rev-vdW-DF2 predicts that Mn$_{4}$HfAs$_{2}$(100) surface (space group #136) (d$_{slab}$ = 10.4 Å) (remark: doubtful: it includes the strain energy of another functional's geometry) has a surface energy γ of 1.8 J m-2.